Calculated properties

Task: estimate the DFT (PBEsol) result for the (10-10) surface plane of Ru-Pt compound RuPt in No. 187.
Answer: E_surf 2.30 J/m²

Q: What does DFT (r2SCAN) give for the Ga2 Ge2 Se1 (001) surface in No. 141?
A: The E_surf is 0.71 J/m².

Q: What does DFT (r2SCAN) give for the (101) surface of Ba2WO5 in Cmc21 (remark: perhaps lowered by a distortion)?
A: The E_surf is 0.56 J/m².

Q: What does DFT (r2SCAN) give for the (120) surface of Ca5Al2Sb6 in Pbam (remark: perhaps lowered by a distortion)?
A: The E_surf is 0.68 J/m².

Q: What does DFT (r2SCAN) give for the (105) surface plane of DyCo2B2 (dysprosium cobalt boride) in No. 139 (spin polarisation off)?
A: The E_surf is 2.32 J/m².

Q: What does DFT (r2SCAN) give for the (301) surface plane of Zr2N (zirconium nitride) in No. 136?
A: The E_surf is 2.21 J/m².

Q: What does DFT (r2SCAN) give for the (11-21) surface plane of Sr-Au-Zn compound SrAu4Zn in No. 187 (remark: perhaps lowered by a distortion)?
A: The E_surf is 0.75 J/m².

Q: What does DFT (r2SCAN) give for the (01-12) surface plane of Pt7Al3O6 (platinum aluminum oxide) in No. 164?
A: The E_surf is 1.55 J/m².

Q: What does DFT (r2SCAN) give for the (010) surface of KTaSb2O6 in Pmm2?
A: The E_surf is 0.43 J/m².

Q: What does r2SCAN+rVV10 give for the As6 Cu3 K6 Li1 Si2 (10-11) surface in No. 155?
A: The E_surf is 0.50 J/m².

Q: What does DFT (r2SCAN) give for the (111) surface plane of SrLaRu2O6 (strontium lanthanum ruthenium oxide) in No. 31?
A: The E_surf is 1.48 J/m².

Q: What does r2SCAN+rVV10 give for the As4 Cu1 Ga1 Si2 (121) surface in No. 82?
A: The E_surf is 1.00 J/m².

Task: estimate the r2SCAN+rVV10 result for the Ba1 H1 P1 Sr1 (11-1) surface in No. 14.
Answer: E_surf 0.65 J/m²

Q: What does DFT (LDA) give for the (310) surface of PrRu4B4 in P42/n?
A: The E_surf is 2.56 J/m².

Q: What does r2SCAN+rVV10 give for the Al3 Mg1 P5 Si1 (601) surface in No. 21 (remark: may be polar)?
A: The E_surf is 1.16 J/m².

Q: What does DFT (PBEsol) give for the B1 S3 Y4 (021) surface in No. 65?
A: The E_surf is 0.84 J/m².

Task: estimate the DFT (r2SCAN) result for the (110) surface plane of Rb2LiGaF6 (rubidium lithium gallium fluoride) in No. 225.
Answer: E_surf 0.45 J/m²

Q: What does r2SCAN+rVV10 give for the (11-20) surface plane of LiAl6Si (lithium aluminum silicide) in No. 166?
A: The E_surf is 0.95 J/m².

Task: estimate the DFT (r2SCAN) result for the (101) surface plane of Ca-Pt-Be compound CaPt2Be2 in No. 139.
Answer: E_surf 1.29 J/m²

Task: estimate the DFT (r2SCAN) result for the (11-20) surface plane of Pb2FeOsO6 (lead iron osmium oxide) in No. 146.
Answer: E_surf 0.82 J/m²

Q: What does DFT (r2SCAN) give for the chalcopyrite BeSnP2 (211) surface (remark: may be polar)?
A: The E_surf is 1.07 J/m².

Task: estimate the DFT (r2SCAN) result for the N1 O3 Ta1 Ti1 (11-1) surface in No. 4 (remark: may be polar).
Answer: E_surf 1.32 J/m²

Task: estimate the r2SCAN+rVV10 result for the (0001) surface plane of LiZr4S7 (lithium zirconium sulfide) in No. 164.
Answer: E_surf 0.17 J/m²

Q: What does r2SCAN+rVV10 give for the (110) surface of In2GaN3 in Cmc21?
A: The E_surf is 1.85 J/m².